DFT results

Compound; System; Functional; Remark; Si-H distance at the transition state (a bond that the reaction forms) [Å]; Scissile Ge–H bond length in the transition structure [Å]; Scissile Ge–Si bond length in the transition structure [Å]; Lower limit for the imaginary reaction-coordinate frequency of the activated complex [cm^-1]
H-terminated Si0.5Ge0.5(100)-(2×1) with one H per dimer atom; "etch step (*Si)GeH3 → *SiH + GeH2(g) (GeH2 leaving; once the site has reacted with 2 H2), Ge site with initial bond lengths Ge–H 1.53, 1.53, 1.54 Å and Ge–Si 2.40 Å, 1.53 and 2.40 Å bonds cleaved, 1.22 nm² cell"; r2SCAN+rVV10; "one random arrangement of the alloy; the saddle covers only part of the step"; 1.85; 1.72; 2.43; 387